First-principles data

Task: estimate the PBEsol result for Zn5Ge in C2/m.
Answer: density 7.367 g/cm³, ⟨dNN⟩ 2.621 Å, a-axis lattice constant 8.440 Å, cell length b 3.854 Å, lattice constant c 5.919 Å and β angle of the conventional unit cell 110.7 degrees

Task: estimate the CAM-B3LYP result for AuAgBa2O4 in C2/m, no. 12 (remark: without LO-TO splitting).
Answer: highest optical phonon frequency at Γ 629 1/cm

Q: What does r2SCAN+D3(BJ) give for HfSSe in P3m1, no. 156 (-2.4% equibiaxial strain in (0001))?
A: The min. optical phonon freq. at Γ (imag. as negative) is 18.72 1/cm.

Task: estimate the PBEsol result for CsSr2O6I in R3 (remark: doubtful).
Answer: CBM effective mass 0.64 m0

Q: What does PET-OMat-S (machine-learned potential) give for CuCo2MnN in P4/mmm, no. 123?
A: The volume is 10.3 Å³/atom.

Q: What does PBEsol give for ordered PbS0.4Te0.6 in C2/m, no. 12 (remark: doubtful: it relaxed to a cell whose proportions differ from the given one's by over 8%)?
A: The min. optical phonon freq. at Γ (imag. as negative) is 30.89 1/cm.

Task: estimate the HSE06 result for W3Mo3Nb2Ta4 in I4/mmm, no. 139.
Answer: average DOS within approximately ±0.4 eV of the Fermi level 0.638 states/eV per atom and mixing enthalpy with respect to P4/mmm Ta2NbMo3 and P4/mmm Ta2NbW3 3.041 meV/atom

Q: What does LDA give for Al2GaIn3P6 in Pmm2, no. 25?
A: The volume is 22.1 Å³/atom.

Task: estimate the PBEsol result for LiAlTe2 in I4/mcm (remark: doubtful).
Answer: harmonic mean of the directional hole effective masses 0.404 m0

Task: estimate the SevenNet-0+D3(BJ) (machine-learned potential) result for Na2CsSbO4 in I-42m, no. 121.
Answer: min. optical phonon freq. at Γ (imag. as negative) 85.16 1/cm

Task: estimate the PBEsol result for NaLiS in F-43m.
Answer: min. optical phonon freq. at Γ (imag. as negative) 241.8 1/cm, direction-averaged optical dielectric constant 3.697, n_avg (long-wavelength limit, mean over directions) 1.923 and optical anisotropy Δn (ne − no) 0.000

Task: estimate the MS2 result for CoV2C in R3m, no. 160 (constrained to the V2IrC lattice) (remark: doubtful).
Answer: average DOS within approximately ±0.2 eV of the Fermi level 0.694 states/eV per atom, mean magnitude of the group velocity on the Fermi surface 1.657 10⁵ m/s, spin polarization near the Fermi level 1.87 % and maximum spin magnetic moment on a single atom 1.668 μ_B

Q: What does MACE-MPA-0 (machine-learned potential) give for ordered RbKSe0.75S0.25 in Pm, no. 6?
A: The volume is 35.9 Å³/atom.

Q: What does PET-MAD-S 1.6+D3(BJ) (machine-learned potential) give for ordered ZnS0.25Se0.75 in P-43m, no. 215 (at a pressure of 2 GPa)?
A: The volume is 20.9 Å³/atom.

Task: estimate the PBEsol result for AlRu2Sc2 in Immm, no. 71.
Answer: volume 17.2 Å³/atom

Q: What does PET-OMat-S (machine-learned potential) give for AlW2MoN4 in P3m1, no. 156?
A: The Hill shear modulus is 60.97 GPa, the Young's modulus (Voigt–Reuss–Hill average) is 169.4 GPa, the elastic constant C11 is 319.9 GPa, the elastic constant C12 is 202.6 GPa, the elastic constant C13 is 204.2 GPa and the elastic constant C33 is 484.1 GPa.

Q: What does MS0 give for InAuTe2 in P1, no. 1 (-0.8% equibiaxial strain in (001))?
A: The volume is 32.1 Å³/atom.

Q: What does SCAN give for Al2RhZr in P4/mmm, no. 123?
A: The enthalpy of formation is -0.73 eV/atom.

Q: What does PBEsol give for SnZnLi2S4 in I-42m, no. 121?
A: The enthalpy of formation is -0.90 eV/atom.

Task: estimate the r2SCAN result for Al4YLa3S12 in Pm, no. 6.
Answer: volume 20.4 Å³/atom

Q: What does HSE06+BSE give for ceria (CeO2) in Fm-3m (-1.5% biaxial strain in the (110) plane) (remark: doubtful)?
A: The binding energy Eb of the lowest-energy direct exciton is 0.418 eV, the lowest dipole-allowed exciton energy is 3.281 eV and the index of refraction at 589 nm (excitons included) is 2.712.
In experiments on unstrained CeO2 (fluorite, Fm-3m), the refractive index is 2.2 (infrared).

Q: What does PBEsol give for GaPdCoTi in I-4m2, no. 119 (at a pressure of 4 GPa)?
A: The volume is 13.0 Å³/atom.

Q: What does vdW-DF3-opt2 give for Ga3NiCo2 in P4/mmm, no. 123?
A: The average DOS within approximately ±0.4 eV of the Fermi level is 0.531 states/eV per atom.

Task: estimate the HSE06 result for AlCu2Ni2 in I4/mmm, no. 139 (+2% equibiaxial strain in (001)) (remark: doubtful: it relaxed to a cell whose proportions differ from the given one's by over 8%).
Answer: average DOS within approximately ±0.2 eV of the Fermi level 0.273 states/eV per atom, strain energy Es 1.586 meV/atom and average in-plane stress (tensile positive) 0.531 GPa